Calculated properties

When Os4Ge3 (Pnma, orthorhombic) (spin-restricted) is calculated with r2SCAN, the density is 16.58 g/cm³, the cohesive energy is 6.02 eV/atom and the states at Fermi level is 0.424 per eV per atom.
We ran r2SCAN+rVV10 on AgRuO(PO4) (P212121, orthorhombic) and found that its density is 5.74 g/cm³, its energy above competing phases is -2 meV/atom and its cohesive energy is 5.01 eV/atom.
When Si2Bi2Se (P2/m, monoclinic) is calculated with r2SCAN+rVV10, the density is 6.66 g/cm³, the energy above competing phases is 59 meV/atom, the cohesive energy is 3.59 eV/atom and the states at Fermi level is 0.08 per eV per atom.
When Sn2GeO6 (Pnma, orthorhombic) is calculated with r2SCAN+rVV10, the density is 6.14 g/cm³, the energy above competing phases is 192 meV/atom and the cohesive energy is 4.87 eV/atom.
We ran r2SCAN+rVV10 on Ti2CO2 (Pmmn) and found that its density is 4.27 g/cm³, its energy above competing phases is 216 meV/atom, its cohesive energy is 6.89 eV/atom and its states at Fermi level is 0.05 per eV per atom.
We ran r2SCAN+rVV10 on Hf2PNS (R-3m) and found that its density is 8.24 g/cm³, its energy above competing phases is 58 meV/atom, its cohesive energy is 6.66 eV/atom and its states at Fermi level is 0.06 per eV per atom.
When Mg3IrO5 (Pmn21, orthorhombic) is calculated with r2SCAN, the density is 6.48 g/cm³, the energy above competing phases is 48 meV/atom, the cohesive energy is 5.19 eV/atom and the states at Fermi level is 0.14 per eV per atom.
When ordered W0.5Mo0.5Te2 (P-6m2, hexagonal) is calculated with r2SCAN, the density is 8.09 g/cm³, the energy above competing phases is 18 meV/atom and the cohesive energy is 3.97 eV/atom.
We ran r2SCAN+rVV10 on AgMo(PO4)F2 (P21/c, monoclinic) and found that its density is 4.94 g/cm³, its energy above competing phases is 88 meV/atom and its cohesive energy is 4.95 eV/atom.
When LaGeNbSe5 (Pnma, orthorhombic) is calculated with r2SCAN+rVV10, the density is 5.86 g/cm³, the energy above competing phases is 56 meV/atom and the cohesive energy is 4.73 eV/atom.
We ran r2SCAN+U on natisite-type Li2VSiO5 and found that its density is 3.21 g/cm³ and its energy above competing phases is -5 meV/atom.
When VAsO5 (P1, triclinic) is calculated with r2SCAN, the density is 3.03 g/cm³, the energy above competing phases is 277 meV/atom and the cohesive energy is 4.69 eV/atom.
We ran optB88-vdW on TiMnFeGa (F-43m, cubic) and found that its density is 7.51 g/cm³, its energy above competing phases is 22 meV/atom and its states at Fermi level is 1.18 per eV per atom.
When Ba3(BO3)2 (R-3c, rhombohedral) is calculated with r2SCAN, the density is 4.98 g/cm³, the energy above competing phases is 7 meV/atom and the cohesive energy is 6.25 eV/atom.
We ran r2SCAN on GaGeRuO6 (P42nm, tetragonal) and found that its density is 6.26 g/cm³, its energy above competing phases is 19 meV/atom and its cohesive energy is 4.91 eV/atom.
We ran r2SCAN on RuSi3 (C2/c, monoclinic) and found that its density is 5.45 g/cm³, its energy above competing phases is 72 meV/atom, its cohesive energy is 5.43 eV/atom and its states at Fermi level is 0.01 per eV per atom.